Simulation summary

clean Ru(0001), one impact of a neutral 5 eV H atom, incidence along the surface normal, impact parameter 0.77 Å with respect to first-layer Ru and 1.30 Å with respect to Ru at 2.0 Å depth, surface temperature 0 K, depth counted downward from the top host atom / r²SCAN molecular dynamics (remark: one trajectory, not a mean; leaves out the loss to the electrons, which may be larger) / substrate kinetic energy E_k at 11.6 fs: 0.12 eV / substrate kinetic energy E_k at 15 fs: 0.12 eV / substrate kinetic energy E_k at 18.4 fs: 0.12 eV / substrate kinetic energy E_k at 24.1 fs: 0.10 eV / substrate kinetic energy E_k at 28.1 fs: 0.09 eV / substrate kinetic energy E_k at 69.4 fs: 0.03 eV
nickel (Ni), vacancy-assisted diffusion of substitutional In on Ni sites, path: the lowest for long-range travel / PBEsol (remark: the same calculation in RPBE missed its lab check) / lowest principal value of the migration dipole tensor, P_saddle − ⟨P_ground⟩ with the ground state averaged over its orientations (positive when it dilates the lattice): -2.2 eV / intermediate principal component of the activation elastic dipole, saddle point minus orientation-averaged ground state (positive if it expands the crystal): 0.9 eV / largest principal value of the saddle-point elastic dipole tensor relative to the orientationally averaged ground-state dipole tensor (positive for lattice expansion): 8.8 eV
the reaction Ti(N(CH3)2)3(Cp)* → Ti(N(CH3)2)3* + (Cp)* on Si-terminated C54-TiSi2(111) precovered with 8.8 Cl per nm², 1.82 nm² cell / harmonic transition-state theory on optB88-vdW//rev-vdW-DF2 (remark: the same calculation in rev-vdW-DF2 missed its lab check on clean surfaces' barriers; the surface itself rearranges; counts from the reactant's rearranged layer; may include a further rebuilding of the surface; a lower path may have been missed; may be too fast, as any rise to the separated fragments isn't counted) / log₁₀ of the reaction probability per gas-surface collision at 300 °C, without blocking by the layer: -10.4
reaction RhCp(CO)2* → RhCp(CO)* + CO* on Rh(100) / harmonic transition-state theory on r²SCAN+rVV10//rev-vdW-DF2 (remark: the same calculation in rev-vdW-DF2 missed its lab check on barriers) / log10 of the reactive sticking coefficient at 300 °C: 0.0
molybdenum disilicide (MoSi2) in I4/mmm, vacancy-assisted Mg migration, Si-site substitutional–vacancy pair, vacancy also on the Si site / RPBE on r²SCAN geometries (remark: not checked against measurements; activation energies built on it missed their lab check) / E_m in the (001) plane: 0.70 eV / upper bound on the 3D migration barrier: 1.90 eV / peak energy of the highest impurity–vacancy exchange step, measured from the most strongly bound impurity–vacancy pair: 0.33 eV
zinc-blende GaAs in F-43m, Pd on Ga's site, charge -1, spin 1, about C3v symmetry, nucleus: As with 4 Ga at 2.45 to 2.47 Å, 6.18 Å from the atom with the most spin, mean of 6 alike / DD-PBE0 on HSE06 geometries (remark: the ground state is unsure; sensitive to the k-mesh; the isotropic part lacks core polarization) / isotropic part of the ⁷⁵As hyperfine interaction: 19.4 MHz / ⁷⁵As dipolar hyperfine coupling A_dip (A∥ = A_iso + 2A_dip): 6.37 MHz
Ge dangling bond (backed by two Si and one Ge) with N in place of the Ge near the interface of SiO2 on relaxed Si0.5Ge0.5(001), depth in Si0.5Ge0.5 = 1.4 Å, relative to interface 1 / HSE06 (remark: one site in one model) / total spin magnetization in charge state +2: 0.00 Bohr magnetons / nearest-neighbor distance of the N atom, to Si, charge state +2: 1.695 Å / atomic charge of N in the intrinsic atomic orbital basis, charge state +2: -1.00 e
amorphous InGaZnO_x (In/Ga/Zn molar ratio 1/2/1), O atom (bonded to 1 In, 1 Ga and 2 Zn; 2.73 Å from the defect) at an O vacancy with one H 3.9 Å away (charge -1; as H on metal; the missing O was bonded to 1 In, 2 Ga and 1 Zn; the metals nearest to the vacant site are Ga at 1.8 Å, In at 2.0 Å, In at 2.2 Å, Zn at 2.5 Å and In at 3.2 Å) / HSE06 on r²SCAN geometries (remark: such values missed their lab check; a learned potential made the glass; the structure isn't a minimum in HSE06; metals trap two of the electrons, and in HSE06 such forms are almost never as stable as charge +1) / nuclear quadrupole coupling constant C_Q of ¹⁷O: -2.22 MHz